Simulation summary

compound	symmetry	case	theory	remark	mean electron mass [electron masses]
KCuZrS₃	No. 63	ε_biax = +2% in the (100) plane, all other strains zero	DFT-PBE	doubtful	0.75
SnPbSi₂O₈	No. 47	-	DFT (LDA)	-	0.25
LaYO₃ (lanthanum yttrium oxide)	No. 156	biaxially strained by +1.2% in the (0001) plane	TPSS	-	1.00
delta-MgB₂H₈	-	biaxially strained by +0.5% in the (100) plane	DFT (LDA)	-	0.52
Ga₂Al₂SiO₈	No. 8	ε_biax = +1.5% in the (001) plane, all other strains zero	mBJ	-	0.43
Sn3Si3N8	Pm	-1.2% biaxial strain in the (010) plane	DFT (r2SCAN)	-	0.31
cubic rubidium lead bromide	No. 221	under an applied pressure of 2 GPa	WC	-	0.18
MgP₂SnS₆	-	freestanding sheet, under an in-plane biaxial strain of -1.6%	DFT-PBEsol	-	0.68
GeS	-	sheet, +1.2% biaxial strain in its plane	DFT-PBEsol	doubtful	0.19
InGa2Al3N6	P3m1	+2.25% shear strain between [1-100] and [0001]	DFT-PBEsol	-	0.25
AuBiCl₄	No. 65	-	PBE+D3(BJ)	-	0.45
LaLuAl₂O₆	No. 121	-	DFT (r2SCAN)	-	0.69
Sr₂HfTiO₆	No. 38	-	PBE+rVV10L	doubtful	1.90
NaLi₇O₄	No. 166	-	DFT (LDA)	-	0.48
Sn₂GeSiO₈	No. 5	-	DFT-PBE	-	0.49
KLaHf2O6	P4/mmm	-	PBEsol+D3(BJ)-ATM	-	0.58
In₂GaAlO₆	No. 187	-	PBEsol+D3	-	0.23
ScTaO₄ (scandium tantalate)	No. 115	under an applied pressure of 7.5 GPa	DFT-PBE	-	0.65
Bi₃SbS₃Te₃	No. 160	-1% uniaxial strain parallel to [1-100]	PBE+D3(BJ)	-	0.33
In4Se3S	P-3m1	P-3m1 order with 17% unlike pairs	PBEsol+D3	-	0.09
Ge2HfTiO6	P4/mmm	-	DFT-PBE	-	0.27
RbBiF₆ (rubidium hexafluorobismuthate)	No. 148	-	DFT (LDA)	-	0.97
h-boron nitride	-	+1% uniaxial strain parallel to [1-100]	r2SCAN+rVV10	-	0.54
LiNbS3	R3c	-4.5% biaxial strain in the (0001) plane, other dimensions held	r2SCAN+D3(BJ)-ATM	-	0.60
NaLiS₂	No. 156	biaxially strained by +0.75% in the (0001) plane	DFT-PBEsol	-	0.50
GaAlO3	Cm	-3% biaxial strain in the (001) plane	mBJ	-	0.40
phenacite-type germanium nitride	-	biaxially strained by +1.2% in the (0001) plane	WC	-	0.22
SnGe₂SiO₈	No. 44	under an applied pressure of 12 GPa	DFT (r2SCAN)	-	0.31
α-quartz GeO2	P3221	+2% biaxial strain in the (0001) plane	DFT-PBEsol	-	0.41
CdZnSSe	No. 156	biaxially strained by -1.5% in the (11-20) plane	DFT (LDA)	-	0.10
Mn2SeSO8	Amm2	-	DFT-PBE	doubtful	1.35
InGaN₂	No. 156	ε_biax = +3% in the (11-20) plane, all other strains zero	DFT (r2SCAN)	-	0.05